[DFT-PBEsol] MgLaCuAsP [Cm] (remark: doubtful): mean electron effective mass = 0.45 electron masses
[DFT-HSE06] Ru3GaAl2 [Cmmm], neutral Ga-on-Al antisite, 24-atom cell: density of states within about 0.4 eV of the Fermi level = 0.611 states/eV per atom
[DFT-HSE06] Eu-Hg compound EuHg3 [P63/mmc] (remark: not the ground state): density of states within about 0.2 eV of the Fermi level = 0.432 states/eV per atom, spin polarisation near the Fermi level = 3.84 %, largest spin moment on one atom = 7.005 μB
[DFT-PBEsol] Ir-Rh-Co compound Ir2RhCo3 [P3m1], (11-20) face, 7.9 Å film: density of states within about 0.2 eV of the Fermi level = 1.301 states/eV per atom, spin polarisation near the Fermi level = -24.04 %, largest spin moment on one atom = 1.906 μB